Simulation summary

In experiments on unstrained AgInSe2 (chalcopyrite, I-42d), a = 6.09, c = 11.67 Å and the density is 5.81 g/cm³ (X-ray). chalcopyrite AgInSe2 (space group I-42d) (+2.4% [001] uniaxial strain) was studied in DFT-HSE06, where its unit-cell parameter a equals 6.103 Å, its c equals 12.18 Å, its calculated density equals 5.571 g/cm^3, its mean NN distance equals 2.625 Å, its minimum distance from Se to its nearest neighbors equals 2.609 Å and its longest Se bond length in the first coordination shell equals 2.674 Å. When Ar (solid, Fm-3m) at ambient pressure is measured, the density is 1656 kg/m³, or 1.656 g/cm³ (solid just below freezing point). Ar (space group Im-3m) (pressurized to 2 GPa) was studied in HSE06+D3, where its unit-cell parameter a equals 3.971 Å, its calculated density equals 2.119 g/cm^3, its mean NN distance equals 3.439 Å and its mean distance d_avg of the 8 nearest atoms from the Ar site equals 3.439 Å. NiPt5Zn4 (space group P4/mmm) was studied in DFT-PBEsol, where its unit-cell parameter a equals 2.802 Å, its c equals 17.52 Å, its calculated density equals 15.64 g/cm^3 and its mean NN distance equals 2.636 Å. PdPtSe4 (space group Pca2_1) was studied in DFT-r2SCAN, where its unit-cell parameter a equals 6.244 Å, its b lattice parameter equals 12.33 Å, its c equals 6.222 Å, its calculated density equals 8.561 g/cm^3 and its mean NN distance equals 2.524 Å.